First-principles data

With HSE06 on r²SCAN geometries, we obtain for a Zn atom (bonded to 4 O; 3.03 Å from the defect) at an O vacancy holding two H (charge 0; as two H on metals; the missing O was bonded to 3 In and 1 Zn; nearest metals In at 2.0 Å, In at 2.1 Å, Zn at 2.5 Å, In at 2.6 Å and Zn at 3.2 Å) in amorphous multicomponent oxide with In, Ga and Zn cations in a mole ratio of 2:1:3 (remark: such values missed their lab check; a learned potential made the glass) a ⁶⁷Zn NMR quadrupolar coupling parameter C_Q of -25.5 MHz.
Calculations on a Zn atom (bonded to 4 O at 1.92 to 2.03 Å) in amorphous ternary oxide containing gallium and zinc in a mole ratio of 1 to 5 (defect-free, melt-quenched sample 6) with LAK on r²SCAN geometries (remark: such values missed their lab check; a learned potential made the glass) yield a ⁶⁷Zn NMR quadrupolar coupling parameter C_Q of 11.2 MHz.
Calculations on a Zn atom (with a share of the trapped electrons; neighbours O at 1.95, 1.99 and 2.05 Å; nearest metal In at 2.54 Å; 4.71 Å from the defect) at interstitial H (charge -1; as a hydroxyl; nearest metals Zn at 2.3 Å, In at 2.6 Å, Ga at 2.8 Å, In at 2.9 Å and Zn at 3.0 Å) in amorphous multicomponent oxide with In, Ga and Zn cations in a mole ratio of 5:1:3 with HSE06 on r²SCAN geometries (remark: such values missed their lab check; a learned potential made the glass; it may ionize in a larger cell; metals trap two of the electrons, and in HSE06 such forms are almost never as stable as charge +1) yield a ⁶⁷Zn NMR quadrupolar coupling parameter C_Q of 11.2 MHz and a quadrupolar asymmetry of 0.60.
With r²SCAN with semicore states, we obtain for a Zn atom (bonded to 4 O at 1.94 to 2.17 Å) in amorphous ternary oxide containing gallium and zinc in a mole ratio of 1 to 1 (defect-free, melt-quenched sample 8) (remark: such values missed their lab check; a learned potential made the glass) a ⁶⁷Zn NMR quadrupolar coupling parameter C_Q of 23.1 MHz.
With LAK on r²SCAN geometries, we obtain for a Zn atom (bonded to 4 O at 1.91 to 2.33 Å) in amorphous In-Ga-Zn oxide (In:Ga:Zn = 1:3:6) (defect-free, quenched sample 7) (remark: such values missed their lab check; a learned potential made the glass) a ⁶⁷Zn NMR quadrupolar coupling parameter C_Q of 33.7 MHz.
Calculations on a Zn atom (bonded to 4 O at 1.91 to 2.01 Å) in amorphous In-Ga-Zn oxide (In:Ga:Zn = 3:1:1) (defect-free, quenched sample 6) with r²SCAN with semicore states (remark: such values missed their lab check; a learned potential made the glass) yield a ⁶⁷Zn NMR quadrupolar coupling parameter C_Q of 17.1 MHz.
With LAK on r²SCAN geometries, we obtain for a Zn atom (bonded to 4 O; 3.71 Å from the defect) at an O vacancy with one H 3.6 Å away (charge -1; as H on metal; the missing O was bonded to 2 In and 2 Zn; the metals nearest to the vacant site are In at 1.8 Å, In at 2.1 Å, Zn at 2.3 Å, Zn at 2.4 Å and In at 3.5 Å) in amorphous In-Ga-Zn oxide (In:Ga:Zn = 1:1:4) (remark: such values missed their lab check; a learned potential made the glass; it may ionize in a larger cell; metals trap two of the electrons, and in HSE06 such forms are almost never as stable as charge +1) a ⁶⁷Zn NMR quadrupolar coupling parameter C_Q of 28.1 MHz.
Calculations on a Zn atom (bonded to 4 O; 2.51 Å from the defect) at an O vacancy holding two H (charge +2; as one H on metal and a hydroxyl; the missing O was bonded to 2 Ga and 2 Zn; nearest metals Ga at 1.9 Å, Zn at 1.9 Å, Ga at 2.4 Å, Zn at 2.5 Å and Zn at 3.3 Å) in amorphous ternary oxide containing gallium and zinc in a mole ratio of 2 to 1 with r2SCAN (remark: such values missed their lab check; a learned potential made the glass) yield a ⁶⁷Zn NMR quadrupolar coupling parameter C_Q of -20.8 MHz and a quadrupolar asymmetry of 0.66.
With HSE06 on r²SCAN geometries, we obtain for a Zn atom (bonded to 4 O; 3.76 Å from the defect) at an O vacancy (charge +2; the missing O was bonded to 1 In and 3 Zn; nearest metals Zn at 1.9 Å, Zn at 2.3 Å, In at 2.3 Å, Zn at 2.6 Å and Zn at 2.9 Å) in amorphous ternary oxide containing indium and zinc in a mole ratio of 1 to 2 (remark: such values missed their lab check; a learned potential made the glass) a ⁶⁷Zn NMR quadrupolar coupling parameter C_Q of 10.5 MHz.
With HSE06 on r²SCAN geometries, we obtain for a Zn atom (bonded to 4 O; 3.65 Å from the defect) (the higher in coupling of 2 such) at an O vacancy (charge 0; the missing O was bonded to 1 In and 2 Zn; nearest metals Zn at 1.4 Å, Zn at 1.7 Å, In at 1.9 Å, Zn at 3.4 Å and Zn at 3.5 Å) in amorphous ternary oxide containing indium and zinc in a mole ratio of 1 to 1 (remark: such values missed their lab check; a learned potential made the glass) a ⁶⁷Zn NMR quadrupolar coupling parameter C_Q of 25.6 MHz.
With LAK on r²SCAN geometries, we obtain for a Zn atom (bonded to 5 O at 1.94 to 2.18 Å) in amorphous multicomponent oxide with In, Ga and Zn cations in a mole ratio of 2:3:1 (defect-free, melt-quenched sample 4) (remark: such values missed their lab check; a learned potential made the glass; the sign means little, as η is near 1) a ⁶⁷Zn NMR quadrupolar coupling parameter C_Q of 14.5 MHz.
Calculations on a Zn atom (bonded to 4 O; 3.85 Å from the defect) at an O vacancy with one H 3.9 Å away (charge -1; as H on metal; the missing O was bonded to 4 Zn; the metals nearest to the vacant site are Zn at 1.6 Å, Zn at 1.8 Å, Zn at 1.9 Å, Zn at 2.1 Å and Zn at 2.9 Å) in amorphous ternary oxide containing gallium and zinc in a mole ratio of 1 to 2 with LAK on r²SCAN geometries (remark: such values missed their lab check; a learned potential made the glass; it may ionize in a larger cell; metals trap two of the electrons, and in HSE06 such forms are almost never as stable as charge +1) yield a ⁶⁷Zn NMR quadrupolar coupling parameter C_Q of 31.4 MHz.